DFT results

compound; symmetry; system; theory; ionization potential (IP) [eV]
BaF4Fe; Cmc21; (010) slab; r²SCAN; 3.60
Cr2MnNa2O6; C2/m; (001) slab; r2SCAN+U; 1.68
HfO8W2; P2/c; (010) slab; r²SCAN; 9.16
RbVO3; Pbcm; (120) surface; r²SCAN; 6.89
BaO4SiZn; P63; (10-10) slab; r²SCAN; 6.06
BiInO4; Cmmm; (010) surface; r²SCAN; 7.81
O3PbZr; R-3; (0001) slab; r2SCAN+rVV10; 4.90
Ga2MgTe4; P-3m1; (0001) slab; r2SCAN+rVV10; 4.68
monoclinic Ba2BiO6Ta; -; (111) slab; r²SCAN; 5.62
BaLa2S5Zn; I4/mcm; (102) slab; r2SCAN+rVV10; 5.13
As3Ga5Te3; Cm; (010) slab; r²SCAN; 5.30
CaCdO2; R-3m; (10-14) slab; r2SCAN+rVV10; 4.67
Sr2AuSb; Fm-3m; (111) surface; r2SCAN+rVV10; 3.01
Rb4HgP2; R-3m; (0001) surface; r²SCAN; 2.12
KTe2Y; R-3m; (10-14) slab; r2SCAN+rVV10; 4.80
RbCaAs; P4/nmm; (001) surface; r2SCAN+rVV10; 2.41